Simulation summary

| Compound | Space group | Theory | Remark | Refractive index | Birefringence | lab value |
|---|---|---|---|---|---|---|
| hexagonal GaS | - | HSEsol | of the electrons alone, at long wavelengths | 2.34 | 0.409 | refractive index = 2.715 (at 633 nm) |
| siderite (FeCO3) | - | PBE+U | of the electrons alone, at long wavelengths | 1.86 | 0.267 | refractive index = 1.79 (siderite, at 589 nm, mean of principal indices), size of the birefringence = 0.24 (siderite, at 589 nm) |
| MgTe2O5 | Pbcn | RPBE | of the electrons alone, at long wavelengths | 2.05 | 0.122 | - |
| V2CaO6 | C2/m | revPBE+D3 | it relaxed far from the starting structure; of the electrons alone, at long wavelengths | 2.23 | 0.413 | - |